Computed values

At the DFT-r2SCAN level, Li substituting for Pd (site 3 of 3) in Ti4Pd5Zn [P4/mmm] (1 in 20) shows a unit cell dimension a of 2.818 angstrom, a unit cell dimension c of 18.93 angstrom, a ⟨d<sub>NN</sub>⟩ (dopant site, 12-fold coordination) of 2.769 angstrom and a relative variation of the volume per atom of -0.022 %.

At the DFT-r2SCAN level, Al on the Ge site (site 1 of 2) in Ge3 Si13 [P1] (1 out of 6) shows a calculated largest gap near E<sub>F</sub> of 0.626 eV and a calculated ε(lowest unoccupied) − ε(highest occupied) of 0.000 eV.

At the DFT (LDA) level, a freestanding sheet of Pt2 S1 Se3 (remark: doubtful) shows an electron affinity (EA) of 4.82 eV.

At the r2SCAN+rVV10 level, the (10-11) surface of Mo6Ni7 [R-3m] (12.1 Å film) shows an electronic density of states near the Fermi level (within about 0.2 eV) of 1.206 states/eV per atom.

At the HSE12 level, the (110) face of barium silver indium phosphide (BaAgInP<sub>2</sub>) [C2/m] (film thickness 8.1 Å) shows a calculated smallest direct gap of 1.677 eV.

At the DFT-HSE06 level, intermetallic MgCdAgCu [F222] (remark: doubtful: the cell and its end members may not have kept one structure) shows a formation energy referenced to the I4/mmm phases of MgAg<sub>2</sub>Cu and MgCd<sub>2</sub>Cu of -26.45 meV/atom.

According to vdW-DF2, the (101) surface of SrNi2Ge2 [I4/mmm] (11.5 Å film) (remark: doubtful: it includes the strain energy of another functional's geometry) has a specific surface energy of 0.74 J m-2.

According to DFT-r2SCAN, a (111)-oriented film of intermetallic Sr<sub>2</sub>Rh (around 8 Å in thickness) has an electronic density of states near the Fermi level (within about 0.2 eV) of 1.014 states/eV per atom.

At the rMS-RPBEl level, the (010) surface of TaWMo2 [Immm] (9.0 Å film) shows a vacuum work function of 4.51 eV.

At the MACE-MPA-0+D3(BJ) (machine-learned potential) level, Cd2 S4 Se1 Zn3 [Imm2] shows an isotropic shear modulus μ (Hill approximation) of 21.83 GPa, a polycrystalline Young's modulus (Hill) of 59.04 GPa, a Voigt-Reuss-Hill Poisson ratio ν<sub>VRH</sub> of 0.353, an aggregate compressional wave velocity V<sub>P</sub> of 4.522 km/s, a S-wave velocity of the polycrystalline material of 2.158 km/s and a θ<sub>D</sub>^el of 256.9 K.

According to HSE12s, the (110) surface of ZrRuNiIn [F-43m] (4.5 Å film) (remark: doubtful: it includes the strain energy of another functional's geometry) has a specific surface energy of 1.58 J m-2.

According to AM05, Ta on the Ti site in intermetallic TiNiAl<sub>5</sub> [R3m] (1 out of 4) has an electronic density of states near the Fermi level (within about 0.4 eV) of 0.510 states/eV per atom.

At the PET-OMat-S (machine-learned potential) level, Cu6Ru6Nb3Ir [P3m1] shows a bulk modulus of 195 GPa.

According to DFT-r2SCAN, a neutral Fe vacancy defect (next to 4 Fe and 8 Pd) in intermetallic Fe<sub>3</sub>Pd<sub>5</sub> [Cmmm] (32-atom supercell) has an electronic density of states near the Fermi level (within about 0.4 eV) of 0.678 states/eV per atom, a spin polarization near E<sub>F</sub> of -59.76 %, a total magnetization of the cell of 43.39 μ_B and a highest spin magnetic moment among all atomic sites of 3.511 μ_B.

At the DFT-PBEsol level, the (100) surface of Sr2Au2Sb [Immm] (11.4 Å film) shows a vacuum work function of 3.21 eV.

According to DFT-HSE06, a neutral Te vacancy defect (site 4 of 6) in cadmium mercury telluride (CdHg<sub>5</sub>Te<sub>6</sub>) [P3m1] (36-atom supercell) has a calculated ε(lowest unoccupied) − ε(highest occupied) of 0.079 eV.